Computed values

RbCdFe2Br8 [C2/m]
functional: r2SCAN+U+rVV10
Rb-site V_zz: -3.70 ×10²¹ V/m²
asymmetry parameter of the electric field gradient at Rb: 0.61
magnitude of C_Q(Rb): 12.0 MHz
Rb NQR frequency ν_NQR (highest line): 6.33 MHz
Cd-site V_zz: -1.71 ×10²¹ V/m²
asymmetry parameter of the electric field gradient at Cd: 0.02